Calculated properties

Si₀.₅Ge₀.₅ (100) (2×1) dimer-reconstructed surface, one H per dimer atom, with 1.6 extra O/nm², recoil ejection of SiHO from the surface, kick along the outward normal to the group SiHO as a whole with ligands that it shared with its neighbours, which has 2 Si-Ge and 1 O-Si bonds to the surface and whose Si lies 1.36 Å below the highest atom, 1.22 nm² cell at 0 K, one trajectory after a recoil of 10.34 eV / r2SCAN molecular dynamics / m(SiHO) within the atomic spheres at t = 93.61 fs: 0.34 μB / m(SiHO) within the atomic spheres at t = 115.81 fs: 0.44 μB